ScYAl2O6 (P-3m1), at 5 GPa / DFT-PBEsol / mh* (harmonic average over directions): 1.155 m_e
Sn₂HfPb₃O₉ (No. 65) / DFT-PBE (remark: doubtful) / mh* (harmonic average over directions): 1.671 m_e
Ni₅PtFe₂Mn₂ (No. 99), -1% uniaxial strain along [001] / DFT-PBE / V/N: 12 Å³/atom
Mg₂GeSiO₆ (No. 146), -1% biaxial strain in the (0001) plane / PBE+D3(BJ) / calculated bandgap energy: 4.8 eV